Computed values

Y<sub>6</sub>GaBi<sub>2</sub> [P-62m, hexagonal], neutral Ga self-interstitial (Ga<sub>i</sub>), 27 atoms per supercell, pure elements as reference; BEEF-vdW (remark: doubtful: it includes the strain energy of another functional's geometry); defect formation energy -0.23 eV